With PET-OMat-S (machine-learned potential), we obtain for Li2HfVO4 (space group P4/mmm, no. 123) a Voigt–Reuss–Hill shear modulus of 101.4 GPa, an E_Hill of 254.3 GPa, a stiffness matrix element C11 of 347.6 GPa, a stiffness matrix element C12 of 74.48 GPa, a stiffness matrix element C13 of 60.33 GPa and a stiffness matrix element C33 of 478.9 GPa.